DFT-r2SCAN gives the (101) face of BiZnO2Cl (space group P4mm) a surface energy σ of 0.56 J/m^2.

DFT-r2SCAN predicts that the (001) surface of wurtzite-derived Zn2SbN3 (space group Cmc21) (remark: may be polar) has a surface energy σ of 1.44 J/m^2.

r2SCAN+rVV10 gives the (10-2) face of Cs6TlPb5Br18 (space group P-1) (remark: perhaps lowered by a distortion) a surface energy σ of 0.27 J/m^2.

DFT-r2SCAN predicts that the (21-30) surface of C40 VSi2 (space group P6222) has a surface energy σ of 2.31 J/m^2.